the gas-phase dissociation GeCl3I → GeCl2I + Cl by CCSD(T)//ωB97X-D3(BJ) (remark: not checked against measurements) => bond dissociation energy D_0 3.71 eV